Q: What does PBE give for Bi1 Li1 Mg1 (space group F-43m) (remark: doubtful: the cell's symmetry or starting geometry may have kept it from a lower structure)?
A: The density of states within about 0.2 eV of the Fermi energy is 0.266 states/eV per atom.

Q: What does r2SCAN give for the (11-20) surface of LaYAl6 (space group P-6m2) (6.4 Å film)?
A: The density of states within about 0.2 eV of the Fermi energy is 0.692 states/eV per atom.

Q: What does revPBE give for the (110) surface of NbC (space group F-43m) (10.3 Å film)?
A: The density of states within about 0.2 eV of the Fermi energy is 0.463 states/eV per atom.

Task: estimate the r2SCAN result for Co1 Rh1 (space group C2/m).
Answer: density of states within about 0.2 eV of the Fermi energy 0.821 states/eV per atom, ⟨v_F⟩ 3.632 10⁵ m/s, spin polarization near the Fermi level -49.27 % and maximum atom-resolved spin moment 2.137 μB

Task: estimate the optB88-vdW result for a (100) film of Nb1 W1 (ca. 10 Å thick, outermost niobium exchanged for tantalum).
Answer: density of states within about 0.2 eV of the Fermi energy 1.179 states/eV per atom

Q: What does PBEsol give for a (10-10) film of palladium ditelluride (ca. 11 Å thick, outermost tellurium exchanged for iodine)?
A: The density of states within about 0.2 eV of the Fermi energy is 0.295 states/eV per atom.

Q: What does PBE+D3(BJ) give for CdSiP2 (space group R3m)?
A: The density of states within about 0.2 eV of the Fermi energy is 0.275 states/eV per atom and the ⟨v_F⟩ is 3.540 10⁵ m/s.

Task: estimate the LDA result for a (110) film of NiAl (about 8 Å thick, with Mn for the outermost Al).
Answer: density of states within about 0.2 eV of the Fermi energy 0.650 states/eV per atom, spin polarization near the Fermi level -12.06 % and maximum atom-resolved spin moment 3.415 μB

Task: estimate the PBE result for SnSb (space group P4/mmm).
Answer: density of states within about 0.2 eV of the Fermi energy 0.569 states/eV per atom

Task: estimate the PBE result for the (10-10) face of thallium monoselenide (space group P63/mmc) (13.5 Å thick).
Answer: density of states within about 0.2 eV of the Fermi energy 0.402 states/eV per atom

Task: estimate the WC result for the (010) face of Ge1 Si1 Ti1 (space group Fdd2) (6.4 Å thick).
Answer: density of states within about 0.2 eV of the Fermi energy 0.975 states/eV per atom

Q: What does PBE give for a (100) film of chromium(IV) oxide (thickness: approx. 9 Å)?
A: The density of states within about 0.2 eV of the Fermi energy is 0.367 states/eV per atom, the spin polarization near the Fermi level is 99.99 % and the maximum atom-resolved spin moment is 2.225 μB.

Q: What does PBE give for the (111) face of Cu3Au-type MnZn3 (6.6 Å thick) (remark: not the ground state)?
A: The density of states within about 0.2 eV of the Fermi energy is 0.558 states/eV per atom and the maximum atom-resolved spin moment is 3.643 μB.

Q: What does r2SCAN give for the (11-20) face of N4 Nb3 V1 (space group P-6m2) (4.4 Å thick)?
A: The density of states within about 0.2 eV of the Fermi energy is 0.661 states/eV per atom.

Task: estimate the LDA result for a sheet of Mn1 Ni1 Se2 (space group R3m) (2L).
Answer: density of states within about 0.2 eV of the Fermi energy 0.508 states/eV per atom, spin polarization near the Fermi level 53.45 % and maximum atom-resolved spin moment 3.605 μB

Q: What does PBEsol give for Al3 Pt2 (space group P-3m1)?
A: The density of states within about 0.2 eV of the Fermi energy is 0.174 states/eV per atom.

Task: estimate the LDA result for the (001) surface of rock-salt MnO (space group Fm-3m) (8.9 Å film) (remark: not the ground state).
Answer: density of states within about 0.2 eV of the Fermi energy 0.276 states/eV per atom, spin polarization near the Fermi level 25.32 % and maximum atom-resolved spin moment 4.766 μB

Task: estimate the r2SCAN result for the (100) face of α-titanium(II) oxide (space group C2/m) (12.3 Å thick).
Answer: density of states within about 0.2 eV of the Fermi energy 0.578 states/eV per atom

Task: estimate the PW91 result for the (010) face of orthorhombic platinum monosilicide (space group Pnma) (9.1 Å thick).
Answer: density of states within about 0.2 eV of the Fermi energy 0.374 states/eV per atom

Q: What does LDA give for the (11-20) face of tantalum(III) nitride (space group P-6m2) (4.4 Å thick)?
A: The density of states within about 0.2 eV of the Fermi energy is 0.983 states/eV per atom.

Q: What does WC give for a (100) film of Ge2 Mo1 Si2 Ta1 (around 8 Å in thickness, indices relative to the ordered structure's axes, outermost Ge exchanged for Pd)?
A: The density of states within about 0.2 eV of the Fermi energy is 0.712 states/eV per atom.

Task: estimate the optB88-vdW result for the (001) face of Ge2 Ir1 Ni1 Pd2 (space group P-4m2) (19.1 Å thick).
Answer: density of states within about 0.2 eV of the Fermi energy 0.438 states/eV per atom

Task: estimate the PBEsol result for the (111) face of elemental ruthenium (space group Fm-3m) (6.5 Å thick).
Answer: density of states within about 0.2 eV of the Fermi energy 0.953 states/eV per atom

Task: estimate the PBE+D3(BJ) result for the (101) face of As2 Ba1 Cu2 (space group I4/mmm) (7.9 Å thick).
Answer: density of states within about 0.2 eV of the Fermi energy 0.453 states/eV per atom